Calculated properties

| formula | method | remark | static k value |
|---|---|---|---|
| amorphous Si63N37 at 2.482 g/cm³ | r2SCAN meta-GGA | a learned potential made the glass | 11.7 |
| glassy BAlOxNy (B:Al = 63:37, O:N = 76:24) | r2SCAN meta-GGA | a learned potential made the glass | 6.20 |
| glassy Sn0.74Zn0.26O1.74 | r2SCAN meta-GGA | a learned potential made the glass | 16.0 |
| glassy Ta0.32Ti0.31Al0.27Si0.1O2.025 | r2SCAN meta-GGA | a learned potential made the glass | 16.1 |
| glassy Ge0.27Sb0.2Se0.25S0.28 | r2SCAN meta-GGA | a learned potential made the glass | 17.3 |
| amorphous Mg50Al40Si10 oxide | r2SCAN meta-GGA | a learned potential made the glass | 8.86 |
| glassy As0.43Se0.17S0.4 | r2SCAN meta-GGA | a learned potential made the glass | 11.1 |
| glassy Hf0.74Al0.18La0.08O1.87 | r2SCAN meta-GGA | a learned potential made the glass | 18.6 |
| amorphous Hf61Zr39 oxide | r2SCAN meta-GGA | a learned potential made the glass | 20.6 |
| glassy Ti0.48Zr0.29Si0.23O2 | r2SCAN meta-GGA | a learned potential made the glass | 16.4 |
| glassy Hf0.83Sr0.09La0.08O1.87 | r2SCAN meta-GGA | a learned potential made the glass | 19.3 |
| glassy Ta0.47Hf0.37Nb0.16O2.315 | r2SCAN meta-GGA | a learned potential made the glass | 20.0 |
| amorphous Zr13Te87 oxide | r2SCAN meta-GGA | a learned potential made the glass | 21.4 |
| glassy Ge0.14Te0.14Se0.58S0.14 | r2SCAN meta-GGA | a learned potential made the glass | 10.3 |
| glassy Zr0.93Si0.07O2 | r2SCAN meta-GGA | a learned potential made the glass | 23.0 |
| glassy Ge0.27As0.33Te0.4 | r2SCAN meta-GGA | a learned potential made the glass | 21.2 |
| glassy In0.4Ga0.33Zn0.27O1.36 | r2SCAN meta-GGA | a learned potential made the glass | 12.3 |
| amorphous Al66Zr25Hf9 oxide | r2SCAN meta-GGA | a learned potential made the glass | 14.9 |
| glassy C0.58Si0.42 (mass density 2.608 g cm⁻³) | r2SCAN meta-GGA | a learned potential made the glass | 11.7 |
| glassy Ge0.23Se0.77 | r2SCAN meta-GGA | a learned potential made the glass | 8.05 |
| glassy Hf0.56Ta0.32Ti0.12O2.16 | r2SCAN meta-GGA | a learned potential made the glass | 19.9 |
| glassy Sn0.72Mg0.28O1.72 | r2SCAN meta-GGA | a learned potential made the glass | 12.9 |
| amorphous Hf79La21 oxynitride with 7% N | r2SCAN meta-GGA | a learned potential made the glass | 21.4 |
| glassy In0.7Al0.16Si0.14O1.57 | r2SCAN meta-GGA | a learned potential made the glass | 14.8 |